DFT results

Mg4Zn2In in R-3m, rhombohedral; PET-MAD-S 1.6 (machine-learned potential); elastic constant C44: 13.51 GPa; Poisson's ratio (Hill average): 0.397; longitudinal speed of sound in a polycrystal: 3.808 km/s; transverse speed of sound in a polycrystal: 1.573 km/s; elastic Debye temperature: 193.4 K
BaHgBiH in P4/nmm, tetragonal; PET-MAD-S 1.6 (machine-learned potential); elastic constant C44: 19.26 GPa; Poisson's ratio (Hill average): 0.285; longitudinal speed of sound in a polycrystal: 2.484 km/s; transverse speed of sound in a polycrystal: 1.363 km/s; elastic Debye temperature: 152.9 K
Pd8Ag in I4/mmm, tetragonal; EAM (force field); elastic constant C44: 66.65 GPa; highest zone-centre vibration of the computed cell: 184.6 cm⁻¹; Poisson's ratio (Hill average): 0.384; longitudinal speed of sound in a polycrystal: 4.539 km/s; transverse speed of sound in a polycrystal: 1.968 km/s; elastic Debye temperature: 268.8 K
Ba3Ti2Se6 in I4/mmm, tetragonal; MACE-MPA-0 (machine-learned potential); elastic constant C44: 14.06 GPa; Poisson's ratio (Hill average): 0.289; longitudinal speed of sound in a polycrystal: 3.587 km/s; transverse speed of sound in a polycrystal: 1.954 km/s; elastic Debye temperature: 209.3 K
InAl2PN2 in P3m1, trigonal; PET-MAD-S 1.6 (machine-learned potential); elastic constant C44: 39.74 GPa; Poisson's ratio (Hill average): 0.315; Vickers hardness (empirical estimate): 8.116 GPa; longitudinal speed of sound in a polycrystal: 6.878 km/s; transverse speed of sound in a polycrystal: 3.578 km/s; elastic Debye temperature: 483.2 K
Y2ScInO in P4/mmm, tetragonal; MACE-MPA-0 (machine-learned potential); elastic constant C44: 70.03 GPa; Poisson's ratio (Hill average): 0.228; longitudinal speed of sound in a polycrystal: 5.099 km/s; transverse speed of sound in a polycrystal: 3.026 km/s; elastic Debye temperature: 361.6 K
SrLaPd2P2 in P-3m1, trigonal; PET-MAD-S 1.6 (machine-learned potential); elastic constant C44: 34.78 GPa; Poisson's ratio (Hill average): 0.291; longitudinal speed of sound in a polycrystal: 4.376 km/s; transverse speed of sound in a polycrystal: 2.376 km/s; elastic Debye temperature: 283.6 K
La3AuZn2 in P4/mmm, tetragonal; PET-OMAD-S (machine-learned potential) (remark: doubtful: it relaxed to a cell whose proportions differ from the given one's by over 8%); elastic constant C44: 21.76 GPa; Poisson's ratio (Hill average): 0.385; longitudinal speed of sound in a polycrystal: 2.974 km/s; transverse speed of sound in a polycrystal: 1.285 km/s; elastic Debye temperature: 147.6 K
Hf3VAl2C2 in P3m1; PBEsol; elastic constant C44: 117.6 GPa; Poisson's ratio (Hill average): 0.205; longitudinal speed of sound in a polycrystal: 5.594 km/s; transverse speed of sound in a polycrystal: 3.409 km/s; elastic Debye temperature: 453.5 K
MgHf2C in R-3m, rhombohedral; PET-OMAD-S (machine-learned potential); elastic constant C44: 41.53 GPa; Poisson's ratio (Hill average): 0.234; longitudinal speed of sound in a polycrystal: 4.276 km/s; transverse speed of sound in a polycrystal: 2.519 km/s; elastic Debye temperature: 319.0 K
HfTi3C2N2 in P4/mmm, tetragonal; SevenNet-0 (machine-learned potential); elastic constant C44: 115.8 GPa; Poisson's ratio (Hill average): 0.257; longitudinal speed of sound in a polycrystal: 7.720 km/s; transverse speed of sound in a polycrystal: 4.414 km/s; elastic Debye temperature: 665.6 K
Pt4S3Se3Te2 in P3m1; rVV10; elastic constant C44: 11.77 GPa; Poisson's ratio (Hill average): 0.298
Ni2ZrGe2 in I4/mmm; MACE-MPA-0 (machine-learned potential); elastic constant C44: 70.98 GPa; Poisson's ratio (Hill average): 0.333; longitudinal speed of sound in a polycrystal: 5.377 km/s; transverse speed of sound in a polycrystal: 2.689 km/s; elastic Debye temperature: 365.9 K
AlAsO4 in I-4, on the lattice of AlPO4; MACE-MPA-0 (machine-learned potential); elastic constant C44: 15.82 GPa; Poisson's ratio (Hill average): 0.208; longitudinal speed of sound in a polycrystal: 4.074 km/s; transverse speed of sound in a polycrystal: 2.474 km/s; elastic Debye temperature: 320.4 K
ZrTi2Pd in P4/mmm; PET-OMAD-S (machine-learned potential); elastic constant C44: 65.97 GPa; Poisson's ratio (Hill average): 0.325; longitudinal speed of sound in a polycrystal: 4.933 km/s; transverse speed of sound in a polycrystal: 2.512 km/s; elastic Debye temperature: 325.3 K
Al3N2P in P31m, trigonal; PET-OMat-S (machine-learned potential); elastic constant C44: 71.40 GPa; Poisson's ratio (Hill average): 0.255; Vickers hardness (empirical estimate): 11.89 GPa; longitudinal speed of sound in a polycrystal: 9.141 km/s; transverse speed of sound in a polycrystal: 5.239 km/s; elastic Debye temperature: 727.8 K